With PBE0-D3(BJ)//ωB97X-D3(BJ), we obtain for the gas-phase dissociation SiMe3(OMe) → SiMe3 + OCH3 (remark: not checked against measurements) a bond strength (BDE, 0 K) of 4.73 eV.
With HSE06+rVV10 on r²SCAN+rVV10 geometries, we obtain for one Ga atom on free-standing monolayer 1H-MoS2 with a 21.8° tilt boundary of pentagons and heptagons, with S-S bonds (remark: not checked against measurements; assumes that the spin changes freely) an energy barrier for passing through the monolayer from the landing site of 1.33 eV.